Relaxed structures from a DFT study of the aqueous cleavage of the Si-O bond of Si(OSiH3)F2-OSiH3 (a cluster model of SiO2) by acid hydrolysis with H3O⁺; 6 further explicit waters

They can include metastable forms and fragments. Learned potentials proposed many of the starting structures.

The reactants' complex (2 F, 21 H, 9 O and 3 Si atoms, charge +1, singlet), relaxed in B3LYP-D4 in a continuum of water:
35
pbc="F F F"
F 0.995 1.417 -3.59
Si 0.234 0.526 -2.5
F 1.304 0.385 -1.328
O -1.033 1.36 -1.998
Si -2.674 1.367 -1.731
O -0.081 -0.88 -3.176
Si -0.65 -2.436 -3.183
O 2.41 -0.487 2.047
O 0.517 -0.162 3.859
O 1.46 -2.156 0.383
O -0.987 -1.183 -0.205
O 2.746 1.807 1.011
O -1.111 0.69 1.782
O 0.264 2.821 0.722
H -2.922 1.48 -0.28
H -3.225 2.546 -2.435
H -3.266 0.124 -2.272
H -2.072 -2.45 -2.778
H -0.513 -2.929 -4.571
H 0.161 -3.264 -2.266
H 1.723 -0.37 2.773
H -2.009 0.901 2.082
H 1.849 2.212 0.85
H 0.268 -0.974 4.33
H 0.715 0.488 4.554
H 1.365 -3.029 0.794
H 0.536 -1.868 0.146
H -1.722 -1.803 -0.087
H 2.024 -1.164 1.361
H 3.154 1.729 0.134
H 2.544 0.438 1.591
H -1.087 -0.523 0.524
H -0.622 0.394 2.584
H -0.288 2.083 1.078
H -0.005 2.908 -0.205

The products' complex (2 F, 21 H, 9 O and 3 Si atoms, charge +1, singlet), relaxed in B3LYP-D4 in a continuum of water:
35
pbc="F F F"
F -1.401 -2.123 -1.92
Si 0.162 -2.035 -1.618
F 0.819 -2.857 -2.826
O 0.5 -2.78 -0.249
Si 1.51 -3.148 1.014
O -1.813 -0.671 0.927
Si -2.325 -1.98 1.8
O -3.077 0.761 -0.96
O 0.116 3.11 -0.108
O 0.086 1.032 1.706
O 2.784 2.964 -0.658
O 0.636 -0.503 -1.69
O 2.213 0.341 0.085
O -0.916 1.609 -1.938
H 2.885 -3.316 0.49
H 1.469 -2.051 2.003
H 1.028 -4.41 1.614
H -3.004 -2.886 0.847
H -1.181 -2.673 2.44
H -3.282 -1.574 2.861
H -3.552 0.178 -1.572
H -1.115 -0.052 1.28
H -2.706 0.169 -0.253
H 1.084 3.196 -0.302
H -0.231 4.011 -0.017
H 0.131 1.275 2.643
H -0.005 1.878 1.206
H 3.044 3.132 -1.578
H 3.42 3.461 -0.118
H 1.319 -0.149 -0.984
H -0.32 0.798 -1.922
H 1.571 0.524 0.81
H 2.528 1.232 -0.191
H -1.844 1.284 -1.58
H -0.533 2.253 -1.242

An intermediate (2 F, 21 H, 9 O and 3 Si atoms, charge +1, singlet), relaxed in B3LYP-D4 in a continuum of water:
35
pbc="F F F"
F 0.144 -1.904 -1.281
Si -0.396 -0.236 -1.582
F -0.93 1.35 -1.741
O 1.187 0.278 -1.376
Si 2.646 -0.431 -1.726
O -0.881 -0.65 -3.103
Si -0.968 -2.024 -4.008
O 0.907 -0.06 2.496
O -1.437 -0.407 -0.267
O 1.334 1.882 0.839
O -1.483 0.332 3.574
O 0.9 -2.312 1.309
O -2.383 1.359 1.301
O -0.918 3.41 1.06
H 3.045 -1.392 -0.672
H 2.581 -1.119 -3.036
H 3.641 0.665 -1.782
H -1.587 -1.65 -5.301
H 0.379 -2.589 -4.262
H -1.812 -3.047 -3.344
H 0.905 -0.958 1.978
H 1.781 -2.718 1.35
H 1.084 0.712 1.85
H -1.926 -0.48 3.871
H -2.026 0.67 0.625
H 2.208 2.293 0.931
H 1.328 1.437 -0.043
H 0.005 0.074 2.92
H 0.683 -2.253 0.352
H -1.475 0.924 4.346
H -1.45 -1.276 0.161
H -1.827 2.229 1.175
H -2.135 0.997 2.204
H -1.086 3.917 0.25
H -0.037 2.979 0.931

An intermediate (2 F, 21 H, 9 O and 3 Si atoms, charge +1, singlet), relaxed in B3LYP-D4 in a continuum of water:
35
pbc="F F F"
F -0.251 0.406 -3.649
Si -0.51 -0.251 -2.106
F -1.039 -1.637 -2.779
O 1.118 -0.204 -1.738
Si 2.438 -0.024 -2.753
O -1.517 0.957 -1.648
Si -1.931 2.464 -2.179
O 0.595 -3.067 0.385
O -0.844 -0.742 3.834
O 1.436 -1.293 2.351
O -0.866 -1.035 -0.478
O 1.777 0.597 0.738
O -1.762 0.375 1.528
O 0.013 2.387 1.136
H 2.51 1.355 -3.282
H 3.62 -0.295 -1.906
H 2.367 -1.005 -3.858
H -0.719 3.288 -2.399
H -2.71 2.379 -3.438
H -2.768 3.078 -1.123
H 1.296 -3.344 -0.228
H -2.726 0.482 1.515
H 1.628 -0.177 1.439
H -1.306 -1.516 4.195
H -0.739 -0.134 4.584
H 0.651 -1.118 2.92
H 1.165 -2.027 1.753
H -0.325 -1.815 -0.162
H 0.105 -3.878 0.602
H 1.105 1.358 0.936
H 1.526 0.235 -0.158
H -1.194 -0.484 0.302
H -1.535 -0.034 2.4
H -0.752 1.793 1.334
H 0.144 2.927 1.931

An intermediate (2 F, 21 H, 9 O and 3 Si atoms, charge +1, singlet), relaxed in B3LYP-D4 in a continuum of water:
35
pbc="F F F"
F 0.353 -1.218 -3.091
Si 0.217 -1.24 -1.426
F 1.832 -1.225 -1.231
O -0.59 -2.669 -1.361
Si -1.255 -3.768 -2.402
O 0.15 -1.336 0.504
Si -0.877 -2.347 1.397
O 1.689 0.224 1.827
O 2.557 2.319 0.283
O 0.315 3.335 -0.375
O -0.334 1.192 3.326
O -0.158 2.493 -2.75
O -0.577 0.195 -1.381
O -1.309 1.682 0.814
H -2.246 -3.11 -3.285
H -1.926 -4.79 -1.567
H -0.198 -4.404 -3.222
H -0.729 -1.875 2.792
H -0.446 -3.754 1.291
H -2.264 -2.159 0.934
H 1.065 0.606 2.496
H 0.795 -0.729 1.023
H 2.378 -0.242 2.327
H 2.315 1.532 0.831
H 3.012 1.962 -0.496
H -0.356 2.768 0.138
H 1.246 2.953 -0.125
H -0.242 1.963 3.909
H -0.774 0.511 3.862
H 0.163 3.095 -1.364
H 0.625 2.458 -3.322
H -0.303 1.565 -2.434
H -0.844 0.585 -0.517
H -2.247 1.929 0.846
H -1.038 1.5 1.748
